Calculated properties

tetragonal Y2BiO2 (I4/mmm, #139), uniaxial strain ∥ [100]: +2.4% by PBEsol => density of states within about 0.2 eV of the Fermi level 0.123 states/eV per atom, uniaxial stress, positive in tension 1.916 GPa
orthorhombic NiAgCu6 (Pmm2, #25), under biaxial strain of +2% in the (010) plane by PBEsol => density of states within about 0.2 eV of the Fermi level 0.401 states/eV per atom, energy relative to the unstrained cell 8.714 meV/atom, mean in-plane stress, positive in tension 5.528 GPa
L21-TiNi2Al, under biaxial strain of +1.6% in the (001) plane by r2SCAN => density of states within about 0.2 eV of the Fermi level 0.820 states/eV per atom, mean Fermi velocity 3.023 10⁵ m/s, energy relative to the unstrained cell 4.214 meV/atom, mean in-plane stress, positive in tension 3.336 GPa
Zr5Te4 (I4/m), -0.8% biaxial strain in the (001) plane by PBEsol => density of states within about 0.2 eV of the Fermi level 0.588 states/eV per atom, energy relative to the unstrained cell 1.328 meV/atom, mean in-plane stress, positive in tension -1.090 GPa
tetragonal FeCoPd6 (P4/mmm, #123), pressure: 7.5 GPa by HSE06 => density of states within about 0.2 eV of the Fermi level 0.455 states/eV per atom, spin polarisation near the Fermi level -57.41 %, largest spin moment on one atom 3.741 μB
orthorhombic Zr2Al3 (Fdd2, #43), -3% (001) biaxial strain, out-of-plane dimension fixed by PBEsol => density of states within about 0.2 eV of the Fermi level 0.538 states/eV per atom, energy relative to the unstrained cell 31.15 meV/atom, mean in-plane stress, positive in tension -9.775 GPa
monoclinic AgCu2Al5 (Cm, #8) by HSE06 => density of states within about 0.2 eV of the Fermi level 0.236 states/eV per atom
Mg2Hg2ZnTe5 (R3m) by SCAN => density of states within about 0.2 eV of the Fermi level 0.448 states/eV per atom
orthorhombic Sr2Co3Ag4 (Fmmm, #69) by HSE06 (remark: not the ground state) => density of states within about 0.2 eV of the Fermi level 0.282 states/eV per atom, spin polarisation near the Fermi level 1.13 %, largest spin moment on one atom 1.965 μB
tetragonal Gd3S2F4 (I4/mmm, #139), uniaxial strain ∥ [001]: +3% by PBEsol+SOC (remark: doubtful: the average over energy may be far from the value at the Fermi level itself, and can even change the other way) => density of states within about 0.2 eV of the Fermi level 2.163 states/eV per atom
tetragonal TaMn2P2 (I4/mmm, #139) by optB88-vdW => density of states within about 0.2 eV of the Fermi level 0.925 states/eV per atom
cubic MoRhCoCu (F-43m, #216) by HSE06 (remark: not the ground state) => density of states within about 0.2 eV of the Fermi level 0.570 states/eV per atom, spin polarisation near the Fermi level 71.55 %, largest spin moment on one atom 1.767 μB
CrNbO3 (R-3c) by LDA => density of states within about 0.2 eV of the Fermi level 0.681 states/eV per atom, spin polarisation near the Fermi level 55.26 %, largest spin moment on one atom 3.883 μB
tetragonal Ti4CrN4 (I4/m, #87) by HISS => density of states within about 0.2 eV of the Fermi level 0.323 states/eV per atom, spin polarisation near the Fermi level -4.39 %, largest spin moment on one atom 2.875 μB
orthorhombic manganese tetraboride (Immm, #71), under biaxial strain of +1.5% in the (001) plane by PBEsol => density of states within about 0.2 eV of the Fermi level 0.156 states/eV per atom, spin polarisation near the Fermi level -16.17 %, largest spin moment on one atom 0.566 μB, energy relative to the unstrained cell 5.789 meV/atom, mean in-plane stress, positive in tension 9.490 GPa
orthorhombic Ca2Ni2Al (Immm, #71) by LDA => density of states within about 0.2 eV of the Fermi level 0.519 states/eV per atom
face-centered cubic rhodium, +2% (110) biaxial strain, out-of-plane dimension fixed by HISS => density of states within about 0.2 eV of the Fermi level 0.761 states/eV per atom, mean Fermi velocity 8.653 10⁵ m/s, energy relative to the unstrained cell 22.61 meV/atom, mean in-plane stress, positive in tension 12.88 GPa
monoclinic Zr4NiPtGe2Si2 (Cm, #8) by PBEsol => density of states within about 0.2 eV of the Fermi level 0.503 states/eV per atom
tetragonal FeCo2Ni (I-4m2, #119) by PBEsol => density of states within about 0.2 eV of the Fermi level 0.841 states/eV per atom, mean Fermi velocity 3.225 10⁵ m/s, spin polarisation near the Fermi level -55.80 %, shear modulus (Hill average) 108.0 GPa, Young's modulus (Hill average) 280.2 GPa, elastic constant C11 305.8 GPa
tetragonal PtPdLiGa (P4mm, #99) by r2SCAN => density of states within about 0.2 eV of the Fermi level 0.264 states/eV per atom, mean Fermi velocity 7.296 10⁵ m/s
tetragonal La2Pd4Al3Si (P-4m2, #115), under biaxial strain of +0.8% in the (100) plane by r2SCAN+SOC (remark: doubtful) => density of states within about 0.2 eV of the Fermi level 0.582 states/eV per atom
TaHg3 (P-6m2) by r2SCAN => density of states within about 0.2 eV of the Fermi level 0.532 states/eV per atom, mean Fermi velocity 4.696 10⁵ m/s
Y2Re2CSi2 (C2/m) by LDA => density of states within about 0.2 eV of the Fermi level 0.553 states/eV per atom
cubic Ti6CoBi (Pm-3, #200), pressure: 6 GPa by rMS-RPBEl (remark: doubtful: the average over energy may be far from the value at the Fermi level itself, and can even change the other way) => density of states within about 0.2 eV of the Fermi level 1.076 states/eV per atom
rhombohedral Sc2SiSe (R-3m, #166), lattice fixed to that of Sc2SiS by HSE06 => density of states within about 0.2 eV of the Fermi level 0.154 states/eV per atom, mean Fermi velocity 6.989 10⁵ m/s
tetragonal MnFe2MgN (P4/mmm, #123), under biaxial strain of -1% in the (001) plane by LDA+SOC => density of states within about 0.2 eV of the Fermi level 0.971 states/eV per atom, largest spin moment on one atom 1.435 μB, largest orbital moment on one atom, in size 0.038 μB
Ti3MoC4 (R-3m) by PBEsol => density of states within about 0.2 eV of the Fermi level 0.290 states/eV per atom, shear modulus (Hill average) 207.1 GPa, Young's modulus (Hill average) 502.6 GPa, elastic constant C11 566.9 GPa, elastic constant C12 141.7 GPa, elastic constant C13 169.3 GPa
cubic Mo7Al (Fm-3m, #225) by PBEsol (remark: doubtful) => density of states within about 0.2 eV of the Fermi level 1.026 states/eV per atom
monoclinic Sr2RuZnO6 (C2/m, #12) by PBEsol => density of states within about 0.2 eV of the Fermi level 0.434 states/eV per atom, spin polarisation near the Fermi level 93.03 %, largest spin moment on one atom 1.241 μB
hexagonal Hf2AlC (P6_3/mmc, #194), lattice fixed to that of Ta2AlC by r2SCAN => density of states within about 0.2 eV of the Fermi level 0.346 states/eV per atom, shear modulus (Hill average) 144.1 GPa, Young's modulus (Hill average) 362.2 GPa, elastic constant C11 432.1 GPa, elastic constant C12 139.9 GPa, elastic constant C13 170.4 GPa
cubic Cu7Sb (Fm-3m, #225) by WC => density of states within about 0.2 eV of the Fermi level 0.347 states/eV per atom
cubic Mn2OsSi (F-43m, #216) by PBEsol => density of states within about 0.2 eV of the Fermi level 0.339 states/eV per atom, mean Fermi velocity 2.432 10⁵ m/s, spin polarisation near the Fermi level 61.95 %, largest spin moment on one atom 2.352 μB, shear modulus (Hill average) 135.5 GPa, Young's modulus (Hill average) 348.7 GPa